Computed values

We ran GGA-PBEsol on the band of the O-H stretch of OH bonded to Si (one mode per cell) at the reacting site after the step Ta-O-H* + HfCl4 → Ta-O-HfCl3* + HCl (earlier: TaCl5 binds at O-H and loses Cl as HCl, then H2O replaces the grafted group's Cl with OH, releasing HCl (four times)) on Q³ α-cristobalite SiO₂(101) surface (4.9 SiOH nm⁻²) (supercell cross-section 1.6 nm²) (remark: not checked against measurements; the product may have lower forms; rough, from few k-points) and found that its IR intensity per cell summed over both in-plane directions is 370 km/mol.
We ran r²SCAN on an interstitial Fe atom in monoclinic HfO₂ in P2₁/c (ground-state configuration in each charge state) (remark: not checked against measurements) and found that its (+3/+2) level relative to the valence band maximum is 1.49 eV, its ∂(ε(+3/+2) − E_VBM)/∂P is -3 meV/GPa and its shift per unit pressure of the (+3/+2) trap depth measured from the conduction band edge, EC − ET is 8 meV/GPa.